First-principles data

A Ca–Li defect pair (Ca_Hf–Li_i) in monoclinic HfO2 (charge 0, spin 1/2, about C1 symmetry, nucleus: Ca with 7 O at 2.21 to 2.41 Å and 1 Li at 2.34 Å, part of the defect, 2.36 Å from the atom with the most spin) was studied in r²SCAN on HSE06 geometries (remark: this charge is never the stable one; the isotropic part lacks core polarization), where its ⁴³Ca Fermi-contact hyperfine constant equals -1.94 MHz and its anisotropic ⁴³Ca hyperfine constant b (A∥ = a + 2b) equals -1.64 MHz.

Within PBEsol on HSE06 geometries, Be on Ga's site next to Ca on Ga's site in wurtzite GaN (P63mc) (charge -1, spin 1/2, about C1 symmetry, nucleus: Ca with 4 N at 2.20 to 2.25 Å, part of the defect, 2.25 Å from the atom with the most spin) (remark: the isotropic part lacks core polarization) is found to have a ⁴³Ca Fermi-contact hyperfine constant of -3.13 MHz and an anisotropic ⁴³Ca hyperfine constant b (A∥ = a + 2b) of -6.39 MHz.

Within DD-PBE0 on HSE06 geometries, a Ca–Hf defect pair (Ca_Al–Hf_Al) in α-Al2O3 (R-3c, no. 167) (charge +2, spin 1, about C1 symmetry, nucleus: Ca with 6 O at 2.06 to 2.38 Å, part of the defect, 4.13 Å from the atom with the most spin) (remark: the isotropic part lacks core polarization) is found to have a ⁴³Ca Fermi-contact hyperfine constant of -13.1 MHz and an anisotropic ⁴³Ca hyperfine constant b (A∥ = a + 2b) of -1.73 MHz.

A Ca–Cl defect pair (Ca_Ga–Cl_O) in beta-Ga2O3 (charge +1, spin 1/2, on the O site with 3 Ga at a mean 1.91 Å and the Ga site with 6 O at a mean 2.00 Å, about C1 symmetry, nucleus: Ca with 5 O at 2.11 to 2.36 Å and 1 Cl at 2.55 Å, part of the defect, 2.36 Å from the atom with the most spin) was studied in HSE06 (remark: the isotropic part lacks core polarization), where its ⁴³Ca Fermi-contact hyperfine constant equals 2.37 MHz and its anisotropic ⁴³Ca hyperfine constant b (A∥ = a + 2b) equals -0.21 MHz.

A C–Ca defect pair (C_O–Ca_Zr) in monoclinic ZrO2 (charge -1, spin 1/2, on the O site with 3 Zr at a mean 2.09 Å, about C1 symmetry, nucleus: Ca with 6 O at 2.21 to 2.42 Å, part of the defect, 2.99 Å from the atom with the most spin) was studied in HSE06 (remark: the isotropic part lacks core polarization), where its ⁴³Ca Fermi-contact hyperfine constant equals 0.65 MHz and its anisotropic ⁴³Ca hyperfine constant b (A∥ = a + 2b) equals -0.08 MHz.